First-principles data

GdCN2F (Cmcm) | M05-2X | largest spin moment on one atom: 6.986 μB
Tl2NaSmCl6 (Fm-3m) | PBEsol+SOC | largest spin moment on one atom: 4.966 μB | largest orbital moment on one atom, in size: 2.429 μB
CoI2, 2D form | MS2 | largest spin moment on one atom: 2.436 μB
Ba2UMnS6 (Fm-3m), +1.5% uniaxial strain along [110], other dimensions held | TASK | largest spin moment on one atom: 4.216 μB
perovskite KNiF3, -1.5% biaxial strain in the (001) plane | WC | largest spin moment on one atom: 1.537 μB; vs expt.: unstrained KNiF3 (cubic, Pm-3m): ordered moment 2.2 μB (for Ni, 4.2 K)
VSn2PtSe8 (P3m1), +0.8% uniaxial strain along [0001] | hybrid DFT (HSE06) | largest spin moment on one atom: 1.533 μB
CoC4N2H4Cl2 (Cmmm) | rVV10 | largest spin moment on one atom: 0.881 μB
Rb2AgCrI6 (P-3m1), spins ferromagnetic | DFT (LDA) | largest spin moment on one atom: 3.151 μB
cubic perovskite KMnCl3, at 2 GPa | DD-r2SCANH | largest spin moment on one atom: 4.555 μB; vs expt.: KMnCl3 (orthorhombic, Pnma) at ambient pressure: ordered moment 3.78 μB (for Mn, 1.4 K)
Ti2Br5Cl (Amm2), on the lattice of Zr2Br5Cl | DFT (r2SCAN) | largest spin moment on one atom: 0.874 μB
PuF3 (P6_3/mmc), +2.4% uniaxial strain along [11-20], other dimensions held | hybrid DFT (HSE06) | largest spin moment on one atom: 4.454 μB
Ce2Pt4ZnSn3 (P-4m2), -1.5% biaxial strain in the (110) plane | DFT (PBEsol) | largest spin moment on one atom: 0.693 μB | energy relative to the unstrained cell: 1.363 meV/atom | mean in-plane stress, positive in tension: -0.549 GPa | density of states within about 0.2 eV of the Fermi level: 2.167 states/eV per atom | spin polarisation near the Fermi level: 67.62 %
beta1-K2UF6 | DFT (r2SCAN) | largest spin moment on one atom: 1.699 μB
Sr2MnO3 (C2/c) | DFT (r2SCAN) (remark: not the ground state) | largest spin moment on one atom: 4.275 μB
AmOBr, sheet, +0.75% biaxial strain in its plane | PBEsol+U | largest spin moment on one atom: 5.362 μB | energy relative to the unstrained cell: 1.012 meV/atom | mean in-plane stress, positive in tension: 0.898 N/m
LiCoFeO3 (C2) | hybrid DFT (HSE06) | largest spin moment on one atom: 4.162 μB